Computed values

hexagonal LaGdNi4Ga2 intermetallic (P-6m2); r2SCAN; density of states within about 0.2 eV of the Fermi level: 0.619 states/eV per atom; spin polarisation near the Fermi level: 3.08 %; shear modulus (Hill average): 36.16 GPa; Young's modulus (Hill average): 96.15 GPa; elastic constant C11: 184.2 GPa; elastic constant C12: 81.87 GPa
scheelite-type YVO4, [001] axis strained uniaxially by -1.5%; r2SCAN; calculated smallest direct gap: 3.111 eV; vs experiment: unstrained YVO4 (I41/amd): optical gap 4.0 eV (absorption edge, approximate)
trigonal Ni3AgCu2 intermetallic (P3m1); r2SCAN; net moment: 0.28 μB/atom
tetragonal WNi5Al4 intermetallic (P4/mmm); r2SCAN; density: 8.128 g/cm³; mean distance to the nearest neighbour: 2.482 Å; lattice constant a: 2.791 Å; lattice constant c: 15.35 Å; mean distance from the Ni site to its first shell of neighbours: 2.641 Å
orthorhombic ordered Zr0.75Hf0.25O2 (Pmm2), [100]–[010] shear strain: +4.5%; PBEsol; mean distance to the nearest neighbour: 2.068 Å; shortest distance from Hf to its first shell of neighbours: 2.060 Å; longest distance from Hf to its first shell of neighbours: 2.060 Å
monoclinic TeAsI (P21/m), biaxial ε_∥ = -1.2%, (100) plane; PET-OMat-S+D3(BJ) (machine-learned potential); energy relative to the unstrained cell: 1.651 meV/atom; mean in-plane stress, positive in tension: -0.696 GPa
monoclinic C28H14O6 (P21/c); MS-PBEl (remark: doubtful: it includes the strain energy of another functional's geometry); energy of formation: -0.22 eV/atom
monoclinic Pt4Rh2NiAl7 intermetallic (C2/m); PET-OMat-S (machine-learned potential); energy of formation: -0.94 eV/atom
tetragonal Cu9In2Ge (copper indium germanide) (P4/mmm); WC; volume: 13.4 Å³/atom
monoclinic Ag2ZnSc2S5 (silver zinc scandium sulfide) (Cm); PBEsol; mean electron mass: 0.47 m_e
orthorhombic CaLaIrPt intermetallic (Amm2); vdW-DF-C09; calculated band gap: 0.00 eV
monoclinic ordered GeTe0.5S1.5 (C2), [010] axis strained uniaxially by -1%; PBEsol; volume: 26.1 Å³/atom